We ran DFT-PBEsol on MgSrPdAg (R3m) and found that its E<sub>f</sub> is -0.42 eV atom⁻¹.

When Mg<sub>2</sub>CdZnTe<sub>4</sub> (P-4m2, tetragonal) (under 1.5 GPa) is calculated with DFT-PBEsol, the static dielectric constant κ is 9.4.

When HgSe (F-43m) is measured, a = 6.084 Å (zincblende, 298 K) and the density is 8.266 g/cm³ (tiemannite). We ran DFT-r2SCAN on zinc-blende mercury selenide (F-43m, cubic) and found that its length of lattice vector a is 6.184 angstrom, its crystallographic density D<sub>x</sub> is 7.854 g/cm3, its mean distance to the closest neighbouring atom is 2.678 angstrom, its shortest Se–neighbor distance in the first coordination shell is 2.678 angstrom and its maximum first-shell bond length around selenium is 2.678 angstrom.

We ran DFT-PBEsol on rutile osmium dioxide (shear strain of +5.4% between the [110] and [001] directions) and found that its calculated energy band gap is 0.00 eV.

We ran HSEsol on Cs<sub>2</sub>KAuF<sub>6</sub> (Fm-3m, cubic) (with the lattice vectors of Cs<sub>2</sub>KCuF<sub>6</sub>) (remark: doubtful: the cells may be in different spin or electronic states, so their differences needn't come from the stated change; without LO-TO splitting) and found that its highest Γ-point phonon frequency is 546 1/cm.

When Mo3Ag (Pm-3n) is calculated with DFT-HSE06 (remark: without LO-TO splitting), the highest Γ-point phonon frequency is 232 1/cm.

We ran PET-MAD-S 1.6 (machine-learned potential) on AgInTe<sub>2</sub>O<sub>8</sub> (C2/m, monoclinic) (+1.5% isotropic strain within the (001) plane) (remark: doubtful: it relaxed to a cell whose proportions differ from the given one's by over 8%) and found that its volume is 16.2 A^3/atom.

We ran DFT-PBEsol on KNaCaSn (F-43m) and found that its conduction-band effective mass is 0.23 m_e.